First-principles data

Task: estimate the N12 result for the (010) surface of TlHfSe2Cl (space group P21/m) (11.3 Å film).
Answer: E<sub>vac</sub> − E<sub>CBM</sub> 3.6 eV

Task: estimate the r2SCAN+rVV10 result for a sheet of InAlSe3 (remark: doubtful).
Answer: E<sub>vac</sub> − E<sub>CBM</sub> 5.0 eV

Q: What does HSE06 give for the (010) surface of Pb2FeBiO6 (space group C2/m) (11.3 Å film) (remark: not the ground state)?
A: The E<sub>vac</sub> − E<sub>CBM</sub> is 4.9 eV.

Task: estimate the LDA result for the (010) facet of Mg<sub>2</sub>Zn<sub>3</sub>SSe<sub>4</sub> (space group Cm, monoclinic) (8.1 Å film).
Answer: E<sub>vac</sub> − E<sub>CBM</sub> 4.0 eV

Task: estimate the HSE06 result for the (11-20) surface of ScTlGeBr6 (space group P312) (3.5 Å film).
Answer: E<sub>vac</sub> − E<sub>CBM</sub> 3.6 eV

Q: What does r²SCAN give for the (001) facet of KZrF<sub>5</sub> (space group Immm, orthorhombic) (9.1 Å film)?
A: The E<sub>vac</sub> − E<sub>CBM</sub> is 3.2 eV.

Q: What does HLE17 give for a two-dimensional (2D) nanosheet of PtSnMoS<sub>6</sub> (space group P312, trigonal) (1 layer)?
A: The E<sub>vac</sub> − E<sub>CBM</sub> is 6.9 eV.

Q: What does LDA give for the (110) facet of K<sub>2</sub>NiF<sub>6</sub> (space group Fm-3m, cubic) (11.4 Å film)?
A: The E<sub>vac</sub> − E<sub>CBM</sub> is 6.8 eV.

Q: What does LDA give for the (100) surface of Sr5S4Se (space group C2/m) (18.4 Å film)?
A: The E<sub>vac</sub> − E<sub>CBM</sub> is 2.1 eV.

Task: estimate the rev-vdW-DF2 result for the (010) facet of AgH<sub>3</sub>NBr (space group P2<sub>1</sub>/m, monoclinic) (8.9 Å film).
Answer: E<sub>vac</sub> − E<sub>CBM</sub> 3.0 eV

Q: What does HSE06 give for a (11-20) slab of Ga<sub>4</sub>BP<sub>4</sub>Sb (about 8 Å thick (on the ordered crystal's own axes)) (remark: doubtful: this k-mesh is coarse for a metal)?
A: The E<sub>vac</sub> − E<sub>CBM</sub> is 4.2 eV.

Q: What does HSE12 give for the (010) facet of MgZn<sub>2</sub>SSe<sub>2</sub> (space group Imm2, orthorhombic) (10.0 Å film)?
A: The E<sub>vac</sub> − E<sub>CBM</sub> is 3.3 eV.

Task: estimate the HSE06 result for the (110) facet of Sc<sub>2</sub>Zr<sub>2</sub>O<sub>7</sub> (space group C2/m, monoclinic) (10.6 Å film).
Answer: E<sub>vac</sub> − E<sub>CBM</sub> 2.2 eV

Task: estimate the r2SCAN+D4 result for a sheet of GaTeSiAs (space group P3m1) (2 layers) (remark: doubtful).
Answer: E<sub>vac</sub> − E<sub>CBM</sub> 4.5 eV

Task: estimate the r2SCAN+D3(BJ) result for a 2D form of AlCl3 (space group R-3) (3 ML).
Answer: E<sub>vac</sub> − E<sub>CBM</sub> 2.1 eV

Task: estimate the HSE06 result for the (11-20) facet of CsAcSSe (space group R3m, rhombohedral) (6.7 Å film).
Answer: E<sub>vac</sub> − E<sub>CBM</sub> 1.7 eV

Q: What does HSE06 give for the (11-20) facet of HgGaSbTe (space group R3m, rhombohedral) (8.9 Å film)?
A: The E<sub>vac</sub> − E<sub>CBM</sub> is 3.8 eV.

Q: What does PBEsol give for the (010) facet of Ga<sub>2</sub>PSb (space group Cm, monoclinic) (10.2 Å film)?
A: The E<sub>vac</sub> − E<sub>CBM</sub> is 4.2 eV.

Task: estimate the optB86b-vdW result for the (110) surface of CaLaAgTe3 (space group P21/m) (7.7 Å film).
Answer: E<sub>vac</sub> − E<sub>CBM</sub> 3.4 eV

Experimentally, BaTiO3 (phase not stated) has an electron affinity of 3.82 eV (conduction band minimum relative to vacuum).
Q: What does LDA give for the (110) facet of BaTiO<sub>3</sub> (space group C2/c, monoclinic) (15.1 Å film)?
A: The E<sub>vac</sub> − E<sub>CBM</sub> is 1.8 eV.

Task: estimate the HSEsol result for the (010) facet of Y<sub>2</sub>ScAlN<sub>4</sub> (space group C2/m, monoclinic) (8.1 Å film).
Answer: E<sub>vac</sub> − E<sub>CBM</sub> 2.0 eV

Q: What does r²SCAN give for the (100) facet of LiMgBN<sub>2</sub> (space group I-4m2, tetragonal) (15.1 Å film)?
A: The E<sub>vac</sub> − E<sub>CBM</sub> is 2.0 eV.

Q: What does PBEsol give for the (010) surface of Mg2HgSe3 (space group Cc) (19.1 Å film)?
A: The E<sub>vac</sub> − E<sub>CBM</sub> is 4.6 eV.

Q: What does SCAN+rVV10 give for the (010) facet of CdSiN<sub>2</sub> (space group Pna2<sub>1</sub>, orthorhombic) (16.7 Å film)?
A: The E<sub>vac</sub> − E<sub>CBM</sub> is 4.0 eV.